Calculated properties

Task: estimate the PBE0-D3(BJ)//ωB97X-D3(BJ) result for the gas-phase ion-pair formation e⁻ + Si(GeH3)(OMe)3 → Si(OMe)3⁺ + GeH3⁻ + e⁻ (remark: not checked against measurements).
Answer: thermochemical threshold energy at 0 K 7.81 eV

Task: estimate the B2GP-PLYP-D3(BJ)//ωB97X-D3(BJ) result for the gas-phase ion-pair formation e⁻ + allyl → C2H3⁺ + CH2⁻ + e⁻ (parent molecule: allyl radical) (remark: not checked against measurements).
Answer: thermochemical threshold energy at 0 K 13.28 eV

Task: estimate the r2SCAN-D4//ωB97X-D3(BJ) result for the electron-attachment-induced cleavage of vapor-phase SbH2(NCO) into neutral SbH(NCO) and the atomic hydrogen anion (remark: not checked against measurements).
Answer: thermochemical threshold energy at 0 K 1.94 eV

Task: estimate the B2GP-PLYP-D3(BJ)//ωB97X-D3(BJ) result for the gas-phase dissociative ionization e⁻ + CoCp → Co + Cp⁺ + 2 e⁻ (remark: not checked against measurements).
Answer: thermochemical threshold energy at 0 K 11.17 eV

Task: estimate the B2GP-PLYP-D3(BJ)//ωB97X-D3(BJ) result for the gas-phase dissociative ionization e⁻ + HiPr-fmd → iPr-fmd⁺ (rearranged) + H + 2 e⁻ (parent molecule: N,N'-diisopropylformamidine) (remark: this method's mean absolute error is over its lab check's limit).
Answer: thermochemical threshold energy at 0 K 9.61 eV

Task: estimate the r2SCAN-D4//ωB97X-D3(BJ) result for the gas-phase ion-pair formation e⁻ + AuMe(N2) → Au(N2)⁻ + CH3⁺ + e⁻ (remark: not checked against measurements).
Answer: thermochemical threshold energy at 0 K 11.27 eV

Q: What does PBE0-D3(BJ)//ωB97X-D3(BJ) give for SiHF2⁻ formation by electron attachment to gas-phase SiH2F2 with loss of a neutral hydrogen atom (remark: not checked against measurements)?
A: The thermochemical threshold energy at 0 K is 2.25 eV.

Q: What does ωB97M-V//ωB97X-D3(BJ) give for the gas-phase dissociative ionization e⁻ + GaMe2(NEt2) → GaMe(NEt2)⁺ + CH3 + 2 e⁻ (remark: not checked against measurements)?
A: The thermochemical threshold energy at 0 K is 8.94 eV.

Task: estimate the B2GP-PLYP-D3(BJ)//ωB97X-D3(BJ) result for the gas-phase dissociative electron attachment e⁻ + InMe2(SiH3) → InMe2 + SiH3⁻ (remark: not checked against measurements).
Answer: thermochemical threshold energy at 0 K 1.41 eV

Q: What does r2SCAN-D4//ωB97X-D3(BJ) give for the gas-phase dissociative ionization e⁻ + InClI → InI⁺ + Cl + 2 e⁻ (remark: not checked against measurements)?
A: The thermochemical threshold energy at 0 K is 10.93 eV.

Q: What does PBE0-D3(BJ)//ωB97X-D3(BJ) give for SiHCl⁺ formation from gas-phase SiH2Cl (e⁻ + SiH2Cl → SiHCl⁺ + H + 2e⁻) (remark: not checked against measurements)?
A: The thermochemical threshold energy at 0 K is 11.58 eV.

Q: What does ωB97M-V//ωB97X-D3(BJ) give for the gas-phase dissociative electron attachment e⁻ + BCl2(dmp) → BCl2⁻ + dmp (dmp: 3-dimethylaminopropyl) (remark: not checked against measurements)?
A: The thermochemical threshold energy at 0 K is 4.07 eV.

Task: estimate the ωB97M-V//ωB97X-D3(BJ) result for the electron-attachment-induced cleavage of vapor-phase HfH4 into neutral HfH3 and the atomic hydrogen anion (remark: not checked against measurements).
Answer: thermochemical threshold energy at 0 K 2.63 eV

Q: What does PBE0-D3(BJ)//ωB97X-D3(BJ) give for dissociative attachment (e + AgS → Ag⁻ + S, gas phase) (remark: not checked against measurements)?
A: The thermochemical threshold energy at 0 K is 1.18 eV.

Q: What does PBE0-D3(BJ)//ωB97X-D3(BJ) give for electron-impact ion-pair formation from gas-phase AlHF2 giving AlHF⁺ and F⁻ (remark: not checked against measurements)?
A: The thermochemical threshold energy at 0 K is 11.14 eV.

Task: estimate the r2SCAN-D4//ωB97X-D3(BJ) result for the gas-phase dissociative electron attachment e⁻ + TaMeCl → TaCl⁻ + CH3 (remark: not checked against measurements; includes a large, rough spin-orbit shift; a ground state's spin is unsure).
Answer: thermochemical threshold energy at 0 K 1.93 eV

Q: What does PBE0-D3(BJ)//ωB97X-D3(BJ) give for the gas-phase dissociative ionization e⁻ + RuCp(SiH3)(CO) → RuCp(CO) + SiH3⁺ + 2 e⁻ (remark: not checked against measurements)?
A: The thermochemical threshold energy at 0 K is 11.62 eV.

Q: What does PBE0-D3(BJ)//ωB97X-D3(BJ) give for the gas-phase dissociative electron attachment e⁻ + CoCl2(NMe3) → CoCl2⁻ + NMe3 (remark: not checked against measurements)?
A: The thermochemical threshold energy at 0 K is -1.12 eV.

Q: What does ωB97M-V//ωB97X-D3(BJ) give for the electron-induced dipolar dissociation of gaseous CH2FCH2 into CH2F⁺ and CH2⁻ (parent molecule: 2-fluoroethyl radical) (remark: not checked against measurements)?
A: The thermochemical threshold energy at 0 K is 12.60 eV.

Task: estimate the ωB97M-V//ωB97X-D3(BJ) result for the gas-phase dissociative electron attachment e⁻ + Ru(MeCp)H → Ru(MeCp) + H⁻ (remark: not checked against measurements).
Answer: thermochemical threshold energy at 0 K 2.44 eV

Q: What does ωB97M-V//ωB97X-D3(BJ) give for the appearance of Cl⁺ from gaseous SiF3Cl under electron impact (co-products: SiF3 + 2 e⁻) (remark: not checked against measurements)?
A: The thermochemical threshold energy at 0 K is 18.09 eV.

Task: estimate the r2SCAN-D4//ωB97X-D3(BJ) result for the gas-phase DEA channel Mo(CO)3(PH3) + e⁻ → Mo(CO)2(PH3)⁻ + CO (remark: not checked against measurements).
Answer: thermochemical threshold energy at 0 K 1.09 eV

Task: estimate the ωB97M-V//ωB97X-D3(BJ) result for the gas-phase dissociative ionization e⁻ + SiH2(NHtBu) → SiH2⁺ + NHtBu + 2 e⁻ (remark: not checked against measurements).
Answer: thermochemical threshold energy at 0 K 12.16 eV

Task: estimate the ωB97M-V//ωB97X-D3(BJ) result for the gas-phase dissociative electron attachment e⁻ + SnEtCl2 → SnCl2⁻ + C2H5 (remark: not checked against measurements).
Answer: thermochemical threshold energy at 0 K -0.73 eV